HSE06 hybrid DFT run on wurtzite gallium mononitride (space group No. 186), Cd dopant on a Ga site (CdGa), charge 0, spin 1/2, about Cs symmetry, nucleus: Ga with 4 N at 1.91 to 1.95 Å, 4.77 Å from the atom with the most spin, mean of 2 alike (remark: the isotropic part lacks core polarization) finished: ⁶⁹Ga isotropic hyperfine coupling = -12.9 MHz, axial hyperfine coupling constant b of ⁶⁹Ga (with A∥ = a + 2b) = 0.86 MHz
r2SCAN on HSE06 geometries run on β-gallium sesquioxide, Sb dopant on a Ga site (SbGa), charge +1, spin 1/2, on the Ga site with 6 O at a mean 2.00 Å, about Cs symmetry, nucleus: Ga with 4 O at 1.82 to 1.86 Å, 3.37 Å from the atom with the most spin, mean of 2 alike (remark: this charge is never the stable one; the isotropic part lacks core polarization; in a test radical the isotropic part was over 25% off the all-electron value) finished: ⁶⁹Ga isotropic hyperfine coupling = 53.2 MHz, axial hyperfine coupling constant b of ⁶⁹Ga (with A∥ = a + 2b) = 1.83 MHz
DD-PBE0 on HSE06 geometries run on zinc blende gallium monophosphide, Li dopant on a Ga site (LiGa), charge -1, spin 1/2, about C3v symmetry, nucleus: Ga with 4 P at 2.31 to 2.38 Å, 4.6 Å from the atom with the most spin, mean of 6 alike (remark: the isotropic part lacks core polarization) finished: ⁶⁹Ga isotropic hyperfine coupling = -7.64 MHz, axial hyperfine coupling constant b of ⁶⁹Ga (with A∥ = a + 2b) = -0.22 MHz